Calculated properties

Hf3 N6 Sc2 Y1 [C2/m, #12]; PET-MAD-S 1.6 (machine-learned potential); average volume per atom: 12.0 A^3/atom
orthorhombic AgInS₂, (100)-oriented surface, 3.5 Å film; DFT-PBEsol; ionization potential (IP): 5.59 eV
Co3 Mo1 Ti4 [P4/mmm, #123]; PET-OMat-S (machine-learned potential); bulk elastic modulus: 161 GPa
Ag1 Al3 Zr12 [P4/mmm, #123]; DFT-PBEsol; electronic DOS in a window of about ±0.4 eV centered on the Fermi energy: 0.910 states/eV per atom
Co5 Fe3 Ni2 [Cm, #8], ruthenium replacing iron (site 1 of 3), 1 in 9; BEEF-vdW; electronic DOS in a window of about ±0.4 eV centered on the Fermi energy: 1.158 states/eV per atom; spin polarization ratio near the Fermi energy: -37.85 %; total spin moment per cell: 46.79 μB; max. atomic spin moment ms: 2.493 μB
SrLaPt2P2 [P-3m1]; HISS; electronic DOS in a window of about ±0.2 eV centered on the Fermi energy: 0.165 states/eV per atom
D022 VPt₃, silicon replacing vanadium, 1 in 8; DFT-r2SCAN (remark: doubtful); lattice parameter a: 3.870 Å; cell length c: 7.862 Å; mean dopant–neighbour distance over the 12 closest atoms: 2.756 Å; relative change in volume per atom: -0.051 %
Cl6 I1 Se6 W1 [P-1, #2], neutral missing selenium atom (site 2 of 3), 28-atom cell, from the pure elements; r2SCAN+D3(BJ); defect formation enthalpy ΔHf: 0.45 eV
InGaPSb [Pmm2], (100) surface, 10.5 Å film; SOGGA; ionization potential (IP): 4.37 eV
Pb3Sn2Se2Te3 [C2/m], (100) surface, 12.7 Å film; DFT-PBEsol; theoretical minimum vertical band gap: 0.246 eV
Li1 Lu1 S1 Te1 [P3m1, #156], iodine replacing tellurium, 1 in 9; AM05 (remark: doubtful: the moment doesn't fit the electron count, so bands are partly filled on this k-mesh); total spin moment per cell: 0.623 μB; max. atomic spin moment ms: 0.035 μB
Pt2Te3 [R-3m], Cd substituting for Pt (next to 3 Pt and 3 Te), 1 in 16; r2SCAN+D3(BJ); ΔE_sub: 1.13 eV
Ti2Mo2CN3 [P3m1], Nb substituting for Ti (next to 3 C and 3 N), 1 in 8; v2-sregTM (remark: doubtful: the cells may differ in a second way, such as a distortion that only some of them made, so their differences needn't come from the stated change); electronic DOS in a window of about ±0.4 eV centered on the Fermi energy: 0.400 states/eV per atom; spin polarization ratio near the Fermi energy: -5.67 %; total spin moment per cell: 2.402 μB
MgRh2Zn3 [P21/m], (010) surface, 8.1 Å film; AM05 (remark: doubtful: it includes the strain energy of another functional's geometry); specific surface energy: 1.93 J/m²
Ca3 Ir2 Zn3 [Cmcm, #63]; DFT-r2SCAN; ΔEf: -0.42 eV per atom
Ru5 Ta1 [P-62m, #189], (10-10)-oriented surface, 12.3 Å film; DFT-PBEsol; specific surface energy: 3.35 J/m²